Calculated properties

According to LDA, the (111) surface of Fe-Co compound FeCo₃ in Pm3̄m, #221 (6.0 Å thick layer) (remark: doubtful: it includes the strain energy of another functional's geometry) has an E_surf of 2.7 J m-2.
At the r²SCAN level, Ge1 Ni2 Si1 Sr2 in Pmm2, #25 shows a DOS within ~0.4 eV of EF of 0.774 states/eV per atom.
At the HSE06@PBE level, the (112̄0) surface of Zr-Ir-Au-Sn compound Zr₂IrAuSn₂ in R3m, #160 (4.5 Å thick layer) (remark: doubtful: the step to a band edge, which was taken from another method's bands, may not hold here) shows a calculated minimum direct energy gap of 0.602 eV.
At the MACE-MPA-0 (machine-learned potential) level, TiNiSi (titanium nickel silicide) in P4/nmm, #129 (remark: without LO-TO splitting) shows an ω_max(Γ) of 375 cm^-1.
According to HSE06@PBE, a chlorine dopant on an oxygen site (site 1 of 6) in Ba3 O16 P4 Sr3 in C2/m, #12 (1 out of 16) has a calculated E_gap (HOMO-LUMO) of 2.392 eV, a M_tot per cell of 1 Bohr magnetons and a highest spin moment of any atom of 0.259 Bohr magnetons.
At the r²SCAN level, a phosphorus dopant on a germanium site (site 1 of 3) in Ge5 Pb2 Si3 in I4̄m2, #119 (x_P = 4%) shows a DOS within ~0.4 eV of EF of 0.112 states/eV per atom.
At the GGA-PBE level, the (110) B2 RuTi surface in Pm3̄m, #221 (10.9 Å thick layer) shows a DOS within ~0.2 eV of EF of 0.695 states/eV per atom.
At the GGA-PBEsol level, As3 Ga5 Sb2 in Cm, #8 shows an a-axis length of 13.70 Å, a lattice constant b of 4.139 Å and a lattice parameter c of 10.11 Å.